With r2SCAN+rVV10, we obtain for the ZnInAsTe (11-20) surface in R3m, #160 (10.7 Å thick) an E_surf of 0.58 J/m^2.
Calculations on the (11-20) surface of Mg2CdZn2Se5 in R3m (8.2 Å film) with SevenNet-0 (machine-learned potential) yield an E_surf of 0.36 J/m^2.
Calculations on the (11-20) surface of RbScGeBr6 in P312 (7.0 Å film) with DFT (r2SCAN) (remark: doubtful: it includes the strain energy of another functional's geometry) yield an E_surf of 0.10 J/m^2.
With vdW-DF3-opt2, we obtain for Ca at the Ba position in BaLaZn4 in P6/mmm, #191 (x_Ca = 11.1%) an electronic density of states near the Fermi level (within about 0.4 eV) of 0.778 states/eV per atom.
Calculations on Zr at the La position in MgLa2GeO6 in R-3, #148 (1-in-6 replacement) with PET-OMat-S (machine-learned potential) yield a substitutional energy of 2.22 eV.
With HISS, we obtain for a (100) surface slab of RuIr2Co (t_film ≈ 8 Å, surface ∥ parent {110}_tet, Ni replacing the outermost Ru) an electronic density of states near the Fermi level (within about 0.2 eV) of 0.507 states/eV per atom, a DOS spin polarization near EF of -4.30 % and a largest local spin magnetic moment μ_spin of 2.494 μ_B.
Calculations on Zr3NiIrPdAl3 in P-6, #174 with vdW-DF (remark: doubtful: it includes the strain energy of another functional's geometry) yield a formation energy referenced to the P-62m phases of Zr3Ir2PdAl3 and Zr3Ni2PdAl3 of -5.460 meV atom⁻¹.
Calculations on a neutral vacant Sb site (site 2 of 4) in In6AlSb7 in I-4m2, #119 (28 atoms per supercell, pure elements as reference) with PET-OMat-S (machine-learned potential) yield a formation energy of 1.89 eV.
Calculations on Zn at the Ge position in niobium digermanide in P3212, #153 (1-in-18 replacement) with hybrid DFT (HSE06) yield an electronic density of states near the Fermi level (within about 0.4 eV) of 0.269 states/eV per atom.
With r2SCAN+SOC, we obtain for Ag substituting for Ir in MoIr3 in P63/mmc (1 in 18) (remark: doubtful: it includes the strain energy of another functional's geometry) a substitutional energy of 2.16 eV.
With DFT (r2SCAN), we obtain for a neutral Ta-on-Mo antisite in Ta2Mo2C3 in P-1, #2 (28-atom host supercell) an electronic density of states near the Fermi level (within about 0.4 eV) of 0.369 states/eV per atom.
Calculations on ZrAuZn2 in F-43m, #216 with DFT (r2SCAN) yield an a-axis length of 6.470 Å.
With HISS+SOC, we obtain for the InGaNAs (110) surface in Pmc21, #26 (13.2 Å thick) a computed minimum vertical band gap of 1.517 eV.
Calculations on a neutral Se vacancy (site 4 of 5) in Ti2Pt2Se5Te3 in P3m1 (36-atom cell, from the pure elements) with DFT (LDA) (remark: doubtful: it includes the strain energy of another functional's geometry) yield a formation energy of 2.29 eV.
Calculations on Ba2AuAg3Sn4 in P-4m2, #115 with optB88-vdW yield an electronic density of states near the Fermi level (within about 0.4 eV) of 0.495 states/eV per atom.
With r2SCAN+SOC, we obtain for In at the Mg position in Mg2HfPd9 in P4/mmm, #123 (1-in-4 replacement) a substitutional energy of -0.16 eV.